First-principles data

Calculations on monoclinic iron vanadium selenide (FeV$_2$Se$_4$) (C2/m) with r²SCAN+rVV10 yield a density of 5.92 g/cm³, an energy above competing phases of 21 meV/atom, a cohesive energy of 4.47 eV/atom and a states at Fermi level of 0.19 per eV per atom.
With r2SCAN meta-GGA, we obtain for trigonal Li-Ir-Ga compound Li$_5$Ir$_2$Ga$_2$ (P$\bar{3}$m1) a volume of 14 Å³/atom.
Calculations on tetragonal Na$_4$SrSI$_4$ (P4$_2$/m) with diffusion Monte Carlo on cohesion (with LDA's fixed nodes, against r²SCAN) yield a correction by diffusion Monte Carlo to the cohesive energy of -0.10 eV per atom.
Calculations on trigonal Sn$_2$Sb$_2$Te$_5$ (P$\bar{3}$m1) (gap: HSE06, wavelength: 589, thickness: 500) with an independent-particle absorption spectrum (r²SCAN+rVV10, shifted to HSE06's gap) yield a theoretical height of the onset of absorption above the band gap of 0.10 eV, a spread of the onset of absorption between polarisations of 0.06 eV, an absorption coefficient at 589 nm of 117.36 per μm, a limiting solar efficiency of a film 500 nm thick of 11.6 %, a refractive index at 589 nm of 3.84 and a birefringence at 589 nm of 0.440.